Calculated properties

InGaZnO4 (P2/m), tin dopant on an indium site neighboring antisite zinc on the gallium sublattice, Ga and Zn ordered in rows, charge +1, spin 1/2, on the In site with 6 O at a mean 2.19 Å, about Cs symmetry, nucleus: Zn with 5 O at 1.96 to 2.19 Å, 2.07 Å from the atom with the most spin, mean of 2 alike / PBEsol on HSE06 geometries (remark: not a gapped ground state in this method) / quadrupole coupling eQVzz/h of ⁶⁷Zn: 11.8 MHz / net spin on the atom (in its Voronoi cell): 0.021 electrons
B4 ZnO, fluorine dopant on an oxygen site neighboring a zinc-site vacancy, charge 0, spin 1/2, about C1 symmetry, nucleus: Zn with 4 O at 1.93 to 2.01 Å, 2.01 Å from the atom with the most spin / r2SCAN on HSE06 geometries / quadrupole coupling eQVzz/h of ⁶⁷Zn: 10.2 MHz / net spin on the atom (in its Voronoi cell): 0.014 electrons